First-principles data

With r²SCAN, we obtain for Ir2MnPt (P4/mmm, No. 123) an interband ε2 (3 eV) of 21 and an interband ε2 (5 eV) of 6.2.

Calculations on SiTa2Zr (Cmcm, No. 63) with r²SCAN yield an interband ε2 (0.5 eV) of 52, an interband ε2 (0.75 eV) of 41, an interband ε2 (1 eV) of 39, an interband ε2 (1.25 eV) of 33, an interband ε2 (1.5 eV) of 27 and an interband ε2 (2 eV) of 23.

Calculations on RhZn (Pm-3m, No. 221) with r²SCAN yield an interband ε2 (0.5 eV) of 23, an interband ε2 (0.75 eV) of 15, an interband ε2 (1 eV) of 11, an interband ε2 (1.25 eV) of 8.3, an interband ε2 (1.5 eV) of 7.3 and an interband ε2 (2 eV) of 9.4.

With r²SCAN, we obtain for As2AuBaPt (P4/nmm, No. 129) an interband ε2 (3 eV) of 9.2 and an interband ε2 (5 eV) of 8.3.

Calculations on AlCuZn (Imm2, No. 44) with r²SCAN yield an interband ε2 (0.5 eV) of 74, an interband ε2 (0.75 eV) of 100, an interband ε2 (1 eV) of 79, an interband ε2 (1.25 eV) of 40, an interband ε2 (1.5 eV) of 28 and an interband ε2 (2 eV) of 23.

Calculations on GaIn2MgSr (I-4m2, No. 119) with r²SCAN yield an interband ε2 (0.5 eV) of 21, an interband ε2 (0.75 eV) of 22, an interband ε2 (1 eV) of 29, an interband ε2 (1.25 eV) of 25, an interband ε2 (1.5 eV) of 29 and an interband ε2 (2 eV) of 30.

Calculations on Cr2NiRh5 (I4/mmm, No. 139) with r²SCAN yield an interband ε2 (3 eV) of 21 and an interband ε2 (5 eV) of 5.1.

With r²SCAN, we obtain for Ta3W2 (I4/mmm, No. 139) an interband ε2 (3 eV) of 18 and an interband ε2 (5 eV) of 19.

Calculations on AuPd8Te2 (C2/m, No. 12) with r²SCAN yield an interband ε2 (0.5 eV) of 85, an interband ε2 (0.75 eV) of 56, an interband ε2 (1 eV) of 42, an interband ε2 (1.25 eV) of 34, an interband ε2 (1.5 eV) of 29 and an interband ε2 (2 eV) of 19.

With r²SCAN, we obtain for BiZr3 (P4/mmm, No. 123) an interband ε2 (3 eV) of 14 and an interband ε2 (5 eV) of 14.

With r²SCAN, we obtain for BaCu2Pt (R3m, No. 160) an interband ε2 (3 eV) of 7.3 and an interband ε2 (5 eV) of 5.0.

Calculations on Au3CaSc2 (P4/mmm, No. 123) with r²SCAN yield an interband ε2 (0.5 eV) of 57, an interband ε2 (0.75 eV) of 43, an interband ε2 (1 eV) of 17, an interband ε2 (1.25 eV) of 9.8, an interband ε2 (1.5 eV) of 9.3 and an interband ε2 (2 eV) of 5.5.

Calculations on GaIn2Rh2 (Immm, No. 71) with r²SCAN yield an interband ε2 (0.5 eV) of 45, an interband ε2 (0.75 eV) of 22, an interband ε2 (1 eV) of 11, an interband ε2 (1.25 eV) of 10, an interband ε2 (1.5 eV) of 10 and an interband ε2 (2 eV) of 9.6.

With r²SCAN, we obtain for AgF6PdRb2 (Fm-3m, No. 225) an interband ε2 (3 eV) of 1.1 and an interband ε2 (5 eV) of 0.27.

With r²SCAN, we obtain for InPaTc (C2/m, No. 12) an interband ε2 (3 eV) of 19 and an interband ε2 (5 eV) of 11.

Calculations on RhSn3Sr (I4mm, No. 107) with r²SCAN yield an interband ε2 (0.5 eV) of 51, an interband ε2 (0.75 eV) of 43, an interband ε2 (1 eV) of 61, an interband ε2 (1.25 eV) of 36, an interband ε2 (1.5 eV) of 18 and an interband ε2 (2 eV) of 15.